First-principles data

reduced-density amorphous InGaZnO$_4$ (ρ = 5.53 g cm⁻³), In atom (bonded to 6 O at 2.08 to 2.50 Å), defect-free, melt-quenched sample 6 / LAK on r²SCAN geometries (remark: such values missed their lab check, which had only other elements; a learned potential made the glass) / ¹¹⁵In NQCC (C_Q) 133 MHz